DD-PBE0 on HSE06 geometries predicts that a substitutional vanadium impurity at the Si site paired with a H interstitial in 4H-SiC (4H polytype, charge +1, spin 1/2, on the quasi-cubic site of Si, about C1 symmetry, nucleus: C with 3 Si at 1.87 to 1.88 Å and 1 V at 1.92 Å, 1.92 Å from the atom with the most spin) has an isotropic ¹³C hyperfine coupling constant of -12.5 MHz, a dipolar part of the ¹³C hyperfine interaction, (A∥ − A$_{iso}$)/2 of 2.09 MHz and a net unpaired spin inside the atomic Voronoi polyhedron of -0.004 electrons.
HSE gives Mg on C's site next to S on C's site in C (space group Fd-3m) (charge -1, spin 1/2, about Cs symmetry, nucleus: C with 4 C at 1.53 to 1.55 Å, 2.52 Å from the atom with the most spin, mean of 2 alike) (remark: this charge is never the stable one; probably depends on the cell's size) an isotropic ¹³C hyperfine coupling constant of 25.3 MHz, a dipolar part of the ¹³C hyperfine interaction, (A∥ − A$_{iso}$)/2 of 0.58 MHz, a net unpaired spin inside the atomic Voronoi polyhedron of 0.019 electrons, a PAW-sphere s spin population of the atom of 0.003 electrons and an atomic p spin population ρ$_{p}$ (PAW sphere) of 0.002 electrons.